orthorhombic La3Hf2O4N3 (Imm2) was studied in DFT (r2SCAN), where its electric field gradient Vzz at Hf equals 21.4 ×10²¹ V/m², its Hf quadrupolar asymmetry parameter ηQ equals 0.81, its magnitude of the Hf quadrupole coupling constant equals 1747 MHz and its position of the highest-frequency peak in the hafnium NQR spectrum equals 348 MHz.